formula  method  remark  adsorption energy relative to the free atom (negative = bound) [eV]
single adatom of Co on the Cu(100) substrate capped with one pseudomorphic Ni layer  r2SCAN+rVV10  this method missed its lab check on metal adatoms; the added element's arrangement is assumed  -4.212
single Pt atom adsorbed on a two-monolayer pseudomorphic Pt film on Ru(0001)  PBEsol  the same calculation in r2SCAN+rVV10 missed its lab check on metal adatoms; the added element's arrangement is assumed  -4.812